Compound	Symmetry	Method	Energy of mixing ΔE_mix (reference states: K₂O and Na₂O, both in space group P42/mnm) [meV per atom]
KNaO	Cmmm, no. 65	MACE-MPA-0 (machine-learned potential)	14.57